With LAK on r2SCAN geometries, we obtain for an O atom (bonded to 2 Ga and 2 Zn at 1.85 to 2.23 Å) in InGaZnO4 in a low-density amorphous state at 5.24 g/cm³ (undefected host, quenched structure no. 7) (remark: such values missed their lab check; a learned potential made the glass) a ¹⁷O quadrupole coupling constant (C_Q) of 2.86 MHz.